DFT results

HSE06 hybrid DFT gives a monoclinic CaSc2Zn9(100) slab in C2/m, monoclinic (d_slab = 12.8 Å) a density of states N(E) averaged over approximately EF ± 0.2 eV of 0.428 states/eV per atom. BEEF-vdW predicts that a monoclinic Ag8In3(110) slab in C2/m, monoclinic (d_slab = 11.2 Å) has a density of states N(E) averaged over approximately EF ± 0.2 eV of 0.313 states/eV per atom. GGA-PBEsol gives rhombohedral Ga2NAs in R3m, rhombohedral a density of states N(E) averaged over approximately EF ± 0.2 eV of 0.131 states/eV per atom. HSE06 hybrid DFT predicts that a tetragonal Co3Si(100) slab in I4/mmm, tetragonal (d_slab = 3.5 Å) has a density of states N(E) averaged over approximately EF ± 0.2 eV of 0.160 states/eV per atom, a spin polarisation in the vicinity of the Fermi level of 76.00 % and a largest local magnetic moment (spin contribution) of 1.794 Bohr magnetons. HSE06 hybrid DFT predicts that a trigonal Ni2Au3CuSn6(11-20) slab in P-31m, trigonal (d_slab = 3.6 Å) has a density of states N(E) averaged over approximately EF ± 0.2 eV of 0.501 states/eV per atom. HSE06 hybrid DFT gives a hexagonal YCuP(11-20) slab in P-6m2, hexagonal (d_slab = 5.8 Å) a density of states N(E) averaged over approximately EF ± 0.2 eV of 0.366 states/eV per atom. r2SCAN meta-GGA predicts that an orthorhombic BaCuSnSb(001) slab in Cmcm, orthorhombic (d_slab = 12.0 Å) has a density of states N(E) averaged over approximately EF ± 0.2 eV of 0.450 states/eV per atom. SG4 gives a tetragonal Nb5Se4(101) slab in I4/m, tetragonal (d_slab = 6.4 Å) a density of states N(E) averaged over approximately EF ± 0.2 eV of 0.588 states/eV per atom. r2SCAN+rVV10 gives an orthorhombic cobalt monosilicide(100) slab in Pnma, orthorhombic (d_slab = 10.6 Å) a density of states N(E) averaged over approximately EF ± 0.2 eV of 0.429 states/eV per atom, a spin polarisation in the vicinity of the Fermi level of -8.71 % and a largest local magnetic moment (spin contribution) of 1.346 Bohr magnetons. DFT-LDA predicts that a cubic YPtPdIn(110) slab in F-43m, cubic (d_slab = 11.8 Å) has a density of states N(E) averaged over approximately EF ± 0.2 eV of 0.550 states/eV per atom. vdW-DF3-opt2 predicts that tetragonal TiNbSb in P4/nmm, tetragonal has a density of states N(E) averaged over approximately EF ± 0.2 eV of 0.607 states/eV per atom. DFT-LDA gives a tetragonal CoSn4(100) slab in P4/nbm, tetragonal (d_slab = 6.2 Å) a density of states N(E) averaged over approximately EF ± 0.2 eV of 0.576 states/eV per atom, a spin polarisation in the vicinity of the Fermi level of -26.04 % and a largest local magnetic moment (spin contribution) of 0.416 Bohr magnetons. GGA-PBEsol gives a monoclinic Hf2CoSn(100) slab in P21/m, monoclinic (d_slab = 5.4 Å) a density of states N(E) averaged over approximately EF ± 0.2 eV of 0.856 states/eV per atom. GGA-PBEsol predicts that a hexagonal Mn3Fe(0001) slab in P63/mmc, hexagonal (d_slab = 11.7 Å) has a density of states N(E) averaged over approximately EF ± 0.2 eV of 1.094 states/eV per atom. GGA-PBEsol gives a hexagonal Y2CuAl3(10-10) slab in P63/mmc, hexagonal (d_slab = 14.3 Å) a density of states N(E) averaged over approximately EF ± 0.2 eV of 0.739 states/eV per atom. GGA-PBEsol gives a monoclinic In5Sn2(001) slab in C2/m, monoclinic (d_slab = 22.1 Å) (remark: doubtful) a density of states N(E) averaged over approximately EF ± 0.2 eV of 0.494 states/eV per atom. HISS predicts that Mn2FeGa in F-43m has a density of states N(E) averaged over approximately EF ± 0.2 eV of 0.449 states/eV per atom, a spin polarisation in the vicinity of the Fermi level of -52.84 % and a largest local magnetic moment (spin contribution) of 3.929 Bohr magnetons. HSE06 hybrid DFT predicts that a tetragonal V2CoNi2Si4(100) slab in I4mm, tetragonal (d_slab = 5.7 Å) has a density of states N(E) averaged over approximately EF ± 0.2 eV of 0.287 states/eV per atom. WC gives a tetragonal Mg3RhAg2(110) slab in P4/mmm, tetragonal (d_slab = 11.2 Å) a density of states N(E) averaged over approximately EF ± 0.2 eV of 0.373 states/eV per atom. optB88-vdW gives a tetragonal ordered Hf0.2Zr0.8Zn(110) slab in P4/mmm, tetragonal (d_slab = 7.0 Å) a density of states N(E) averaged over approximately EF ± 0.2 eV of 1.016 states/eV per atom. GGA-PBEsol gives a thin film exposing the (110) face of Pd3In2Sb (thickness: approx. 12 Å, indexing: ordered cell, substitution: Cd for outermost In) a density of states N(E) averaged over approximately EF ± 0.2 eV of 0.352 states/eV per atom. HSEsol+SOC predicts that a thin film exposing the (100) face of CaAu2GaAl (thickness ~8 Å, Zn replacing the outermost Al atoms) has a density of states N(E) averaged over approximately EF ± 0.2 eV of 0.426 states/eV per atom. GGA-PBEsol gives MgAu2AgAl2 in P-3m1 a density of states N(E) averaged over approximately EF ± 0.2 eV of 0.254 states/eV per atom. rMS-RPBEl predicts that an orthorhombic VTiSi4(110) slab in F222, orthorhombic (d_slab = 6.0 Å) has a density of states N(E) averaged over approximately EF ± 0.2 eV of 0.481 states/eV per atom, a spin polarisation in the vicinity of the Fermi level of 28.87 % and a largest local magnetic moment (spin contribution) of 1.470 Bohr magnetons. rMS-RPBEl predicts that the (10-11) surface of HfCo2P2 in P-3m1 (13.9 Å film) has a density of states N(E) averaged over approximately EF ± 0.2 eV of 0.844 states/eV per atom. r2SCAN+D3(BJ) predicts that a cubic Sr2Rh(110) slab in Fm-3m, cubic (d_slab = 10.2 Å) has a density of states N(E) averaged over approximately EF ± 0.2 eV of 0.858 states/eV per atom. vdW-DF-cx gives a tetragonal Ru3CoAl4(100) slab in I4/mmm, tetragonal (d_slab = 6.2 Å) a density of states N(E) averaged over approximately EF ± 0.2 eV of 0.911 states/eV per atom, a spin polarisation in the vicinity of the Fermi level of -20.42 % and a largest local magnetic moment (spin contribution) of 0.990 Bohr magnetons. r2SCAN meta-GGA gives the (111) surface of Sc2Ir6B in Fm-3m (18.4 Å film) a density of states N(E) averaged over approximately EF ± 0.2 eV of 0.630 states/eV per atom. DFT-LDA gives a thin film exposing the (10-10) face of iron diboride (thickness ~10 Å, Ru replacing the outermost Fe atoms) a density of states N(E) averaged over approximately EF ± 0.2 eV of 0.370 states/eV per atom. r2SCAN+SOC predicts that a tetragonal ThPt2B2C(100) slab in I4/mmm, tetragonal (d_slab = 7.6 Å) has a density of states N(E) averaged over approximately EF ± 0.2 eV of 0.610 states/eV per atom. optB88-vdW predicts that hexagonal ZrAuGa in P-6m2, hexagonal has a density of states N(E) averaged over approximately EF ± 0.2 eV of 0.322 states/eV per atom. GGA-PBEsol gives rhombohedral Fe2Co2Al in R-3m, rhombohedral a density of states N(E) averaged over approximately EF ± 0.2 eV of 0.569 states/eV per atom, a spin polarisation in the vicinity of the Fermi level of -23.47 %, a largest local magnetic moment (spin contribution) of 2.396 Bohr magnetons, a magnetocrystalline anisotropy per atom (positive favours an easy axis over an easy plane) of 0.088 meV/atom, a magnetocrystalline anisotropy energy per unit volume (positive values favor an easy axis) of 1.266 MJ/m³ and a μ_orb of the most magnetic element of 0.051 Bohr magnetons.